Calculated properties

cubic cobalt(II,III) oxide (gap: own, wavelength: 365, period: 100, width: 30, height: 150) was studied in Meep, on r2SCAN, where its wire-grid extinction ratio at 365 nm equals 16.4 dB and its wire-grid transmittance at 365 nm equals 68 %.
Within Meep, on r2SCAN, tetragonal Nb5Te4 [I4/m] is found to have a wire-grid extinction ratio at 365 nm of 27.7 dB and a wire-grid transmittance at 365 nm of 65 %.
Within Meep, on r2SCAN with the gap of HSE06, Ba3Cr2MoO9 [P63/mmc] is found to have a wire-grid extinction ratio at 365 nm of 9.8 dB and a wire-grid transmittance at 365 nm of 56 %.
orthorhombic Y5Al2Te2 [Cmce] was studied in Meep, on r2SCAN, where its wire-grid extinction ratio at 365 nm equals 17.8 dB and its wire-grid transmittance at 365 nm equals 67 %.